DFT results

Crystal	Symmetry	Case	Method	Result	observed
YInPb2O7	Imma	on the lattice of YInRu2O7	r²SCAN-L	calculated smallest direct gap 1.138 eV	-
NbO2	C2/m	-	revTPSS	electronic DOS in a window of about ±0.4 eV centered on the Fermi energy 0.285 states/eV per atom	-
CuAl2-type FeSn2	-	biaxial ε_∥ = -2.4%, (001) plane	PBEsol+SOC	electronic DOS in a window of about ±0.2 eV centered on the Fermi energy 0.592 states/eV per atom; maximum site-projected spin moment 1.443 μB; maximum absolute local orbital moment 0.037 μB	unstrained FeSn2 (tetragonal, I4/mcm): ordered moment 1.6 μB (for Fe, neutron diffraction)
α-HgS	-	-	RPA@r²SCAN	enthalpy of formation -0.29 eV/atom	formation enthalpy -13.9 kcal/mol (cinnabar, red form)